formula  symmetry  system  functional  remark  result
Al0.75Sc0.25N with 16.7% cation-site Ga doping in the layered-hexagonal (h-BN-type) phase, layers held planar  -  lattice-matched in plane to wurtzite (0001), biaxially strained by +2%, one SQS supercell (Al28Sc12Ga8N48)  r2SCAN  the same calculation in HSE06 missed its lab check  calculated band gap (counting any defect levels) 2.22 eV
clean molybdenum (110) surface  -  hexanethiol adsorbed, in-plane cell area 1.12 nm²  r2SCAN+rVV10  -  shortest distance from the molecule's S to the surface's Mo 2.43 Å; net Bader charge of the adsorbed molecule -0.29 e
hexagonal BaPdAs  P-6m2, #187  r2SCAN-optimized geometry  r2SCAN + Boltzmann transport with a constant mean free path  not checked against measurements; without dispersion, so weakly bound layers or chains may lie too far apart  transverse orbital magnetoresistance Δρ/ρ (averaged over three axes, with field times mean free path at 100 T nm) 0.19 %; transverse orbital magnetoresistance Δρ/ρ (averaged over three axes, with field times mean free path at 1000 T nm) 13 %; longitudinal orbital magnetoresistance Δρ/ρ (averaged over three axes, with field times mean free path at 100 T nm) 0.091 %; longitudinal orbital magnetoresistance Δρ/ρ (averaged over three axes, with field times mean free path at 1000 T nm) 2.9 %
IrAl  Pm-3m  randomly placed Al atoms on Ir sites, 11.8 per 100 lattice sites, or 24% of the Ir sites, atoms at rest, averaged over directions  PBEsol + Kubo-Greenwood  not checked against measurements; spin-orbit coupling, which is left out, would probably raise it; a cell changed shape, which a film might not allow  residual resistivity 91.3 μΩ cm; residual resistivity per defect concentration 7.7 μΩ cm per % of sites
amorphous In-Zn oxide (In:Zn = 1:1)  -  In atom (bonded to 5 O; to 4 O without the defect; 3.06 Å from the defect) at an O vacancy holding two H (charge +2; as one H on metal and a hydroxyl; the missing O was bonded to 4 In; nearest metals In at 1.9 Å, In at 2.2 Å, In at 2.3 Å, In at 2.3 Å and Zn at 3.5 Å)  r2SCAN  such values missed their lab check, which had only other elements; a learned potential made the glass  quadrupole coupling C_Q of ¹¹⁵In 247 MHz; field-gradient asymmetry η 0.56
CH2N(ads) → HCN(ads) + H(ads) on hexagonal MoSi2(10-11) (Si termination)  -  -  rev-vdW-DF2  not checked against measurements  reaction energy (each species adsorbed separately) -0.18 eV
P4mm BaTiO3(001) slab between two RuO2-terminated SrRuO3(001) electrodes held at the same potential  -  17 cation planes thick, ending in BaO, cubic perovskite SrRuO3 strained to fit the film, abrupt single-domain model, with Sr in place of all the outermost cations at its top interface, polarized toward the top interface, planes counted from the interface that the polarization points away from  r2SCAN+rVV10  not checked against measurements  out-of-plane polar cation-anion offset in cation plane 7 0.07 Å; out-of-plane polar cation-anion offset in cation plane 8 0.09 Å; out-of-plane polar cation-anion offset in cation plane 9 0.07 Å; out-of-plane polar cation-anion offset in cation plane 10 0.09 Å; out-of-plane polar cation-anion offset in cation plane 11 0.07 Å; out-of-plane polar cation-anion offset in cation plane 12 0.09 Å
cubic RuAl  Pm-3m, #221  Ni-for-Ru substitution  PBEsol + defect scattering theory  not checked against measurements  residual resistivity in the dilute limit 1.99 μΩ cm per at.%
Si  -  pair made of a substitutional C impurity and a substitutional N impurity, charge 0, spin 1/2, about C3v symmetry, nucleus: Si with 4 Si at 2.35 to 2.36 Å, 6.14 Å from the atom with the most spin, mean of 3 alike  DD-PBE0 on HSE06 geometries  sensitive to the k-mesh; the isotropic part lacks core polarization  isotropic ²⁹Si hyperfine coupling a -3.95 MHz; axial ²⁹Si hyperfine coupling b (A∥ = a + 2b) -1.45 MHz
Sr-doped monoclinic HfO2 (P21/c) with Sr on 3.12% of cation sites and charge-compensating vacancies on 1.56% of O sites  -  epitaxially strained to the (111) plane of the polar phase at +3% biaxial strain, in its own lowest-energy orientation, single Hf31SrO63 SQS  HSE06 on r2SCAN+rVV10 geometries  not checked against measurements  highest filled level relative to the polar Pca21 film's (aligned at the anions) -0.05 eV; lowest empty level relative to the polar Pca21 film's (aligned at the anions) -0.08 eV
free-standing (101)-oriented anatase TiO2 film (I41/amd, 4 cation layers thick)  -  2×1 lateral supercell (A = 39 Å²), top and bottom surfaces each carrying 2 NH3  one-shot HSE06 on r2SCAN+rVV10 orbitals and geometries  not checked against measurements; sensitive to the arrangement of H; one-shot gaps come out too wide in this compound; the k-mesh can miss a band edge  electron affinity (from the bulk band edge, mean of both faces) 1.38 eV
hydroxylated α-Al2O3(0001), with 15.3 bridging OH per nm²  -  band of the rock of CH3 bonded to Si (the 2nd highest in wavenumber of 3 such; 2 modes per cell) at the reacting site after the step O-H* + SiMe3(NMe2) → O-SiMe3* + HNMe2, 1.4 nm² cell  rev-vdW-DF2  not checked against measurements; the product may have lower forms  infrared intensity (per cell, field normal to the surface) 7.6 km/mol